electron-impact fragmentation of GaH₃ gas into the cation GaH₂⁺ and the atomic anion H⁻ by PBE0-D3(BJ)//ωB97X-D3(BJ) (remark: not checked against measurements) → thermodynamic energy threshold E_thr at 0 K 9.74 eV
a single Ru adatom on Au(100) by transition-state theory on RPBE with r²SCAN+rVV10's prefactor (remark: the same calculation in r2SCAN+rVV10 missed its lab check on barriers; the adatom is metastable, as it's lower once it enters or rearranges the surface; the prefactor is assumed, and may be tenfold off; only a scale, as the barrier is under 3 kT) → single-path rate of place exchange between adatom and surface atom at 400 °C 2.9e+11 s⁻¹
one fluorine atom incorporated on the zirconium sublattice of ZrSi₂ at 1.1 Å below the silicon-terminated (021) face, axes c < a < b, F relaxes off the site by rev-vdW-DF2 (remark: this method missed its lab check on pure metals; metastable, as the impurity lies over 1 eV lower away from the site) → substitutional formation energy E_f (μ_F from gaseous HF minus 1/2 H₂, μ_Zr from bulk solid Zr) 4.20 eV, segregation energy relative to the equivalent site 4.6 Å below the surface (negative if this site is favored) -0.32 eV
amorphous Al₂O₃ with 7.2×10¹⁴ OH/cm², Mo(CO)6 adsorbed on a full inhibitor layer of butylphosphonic acid (bound by BuPO3H2 + OH* → PC4H10O3* + H2O; 5.4 per nm²), less one molecule per cell,, 1.11 nm² of surface per supercell by transition-state theory on HSE06-D3(BJ)//r²SCAN+rVV10 (remark: not checked against measurements; one patch of a glass that a learned potential made; the reference layer relaxed to a lower form; the slab has a lower form; with estimated vibrations) → activation energy of non-dissociative desorption at 250 °C (Arrhenius) 0.51 eV, decadic logarithm of the molecular desorption rate constant in s⁻¹ at 150 °C 10.4, decadic logarithm of the molecular desorption rate constant in s⁻¹ at 250 °C 11.5, decadic logarithm of the molecular desorption rate constant in s⁻¹ at 350 °C 12.3